Ag₃Cu₃N₂ (P4̄m2) by LDA -> m_e* 0.62 m_0